First-principles data

BaPbS2O8 in Pmc21, neutral O vacancy (site 6 of 6), 24-atom cell, from the pure elements by SevenNet-0 (machine-learned potential) -> formation energy 2.74 eV
Ba$_2$SnTiO$_6$ in Fm$\bar{3}$m, point defect Sb$_{\mathrm{Ti}}$, on 1 of 4 sublattice sites by GGA-PBEsol -> lattice parameter a 8.183 Å, mean dopant–neighbour distance over the 6 closest atoms 2.043 Å, change in average atomic volume 2.471 %
HfNbN2 in P-6m2, (11-20) surface, 6.1 Å film by GGA-PBE -> computed energy gap 0.00 eV
NiCuAl (100) in Imm2, slab thickness = 9.7 Å by GGA-PBEsol (remark: doubtful: it includes the strain energy of another functional's geometry) -> surface formation energy 2.15 J/m²
rock-salt CsCl (110) in Fm$\bar{3}$m, slab thickness = 22.5 Å by SCAN (remark: doubtful: it includes the strain energy of another functional's geometry) -> surface formation energy 0.22 J/m²
wurtzite Si$_{0.5}$Ge$_{0.5}$ (11$\bar{2}$0) in P6$_3$mc, 9.9-Å-thick slab passivated with hydrogen by GGA-PBE -> valence band maximum below the vacuum level 4.62 eV
GeSi$_2$C$_2$Sn in I$\bar{4}$m2, neutral point defect Ge$_{\mathrm{Si}}$, vs. pure elements, 30 atoms/cell by r²SCAN -> formation energy 0.49 eV
SnCuO2 in P4mm by LDA (remark: doubtful) -> total DOS at the Fermi energy 0.451 states/eV per atom, average Fermi velocity 3.224 10⁵ m/s
Fe$_5$PtNi$_4$ in Pmmm by EAM (force field) -> lowest ω$_{opt}$(Γ) (< 0 if imaginary) 27.44 cm⁻¹
LuZr (010) in Cm, slab thickness = 6.6 Å by GGA-PBEsol -> mean density of states in a window of roughly ±0.2 eV centred on E$_F$ 1.293 states/eV per atom
MgAl7 in R-3m, (11-20) surface, 7.2 Å film by MEAM (force field) -> surface formation energy 0.81 J/m²
TiSi in Cmmm by RPBE -> mean density of states in a window of roughly ±0.4 eV centred on E$_F$ 0.647 states/eV per atom
GaSb, (100)-oriented film, thickness ≈ 11 Å by vdW-DF-cx -> mean density of states in a window of roughly ±0.2 eV centred on E$_F$ 0.359 states/eV per atom
PdNiSi$_2$ in Pmm2 by GGA-PBEsol -> ΔE$_f$ -0.53 eV per atom
TiN (110), slab thickness = 13.5 Å by GGA-PBE -> mean density of states in a window of roughly ±0.2 eV centred on E$_F$ 0.441 states/eV per atom
ordered Hf$_{0.5}$Ti$_{0.5}$Si$_2$ (010) in Amm2, slab thickness = 7.2 Å by vdW-DF-C09 -> mean density of states in a window of roughly ±0.2 eV centred on E$_F$ 0.643 states/eV per atom